crystal & space group & functional & remark & result \\
\hline
half-Heusler SnCoV & - & DFT (LDA) & without LO-TO splitting & highest Γ-point phonon frequency 275 cm⁻¹ \\
LuInP2O8 & I-4m2 & vdW-DF & - & excess enthalpy over a mechanical mixture of I41/amd LuPO$_4$ and I41/amd InPO$_4$ -1.254 meV per atom \\